Simulation summary

According to PBEsol, La2YRu3Si6 in C2/m has a density of states within about 0.4 eV of the Fermi energy of 0.600 states/eV per atom, a G_VRH of 40.75 GPa, an E_Hill of 110.8 GPa, a maximum phonon frequency at Γ (simulation cell) of 369.9 cm⁻¹, a ν_VRH of 0.359 and a longitudinal acoustic velocity (polycrystalline average) of 5.420 km/s.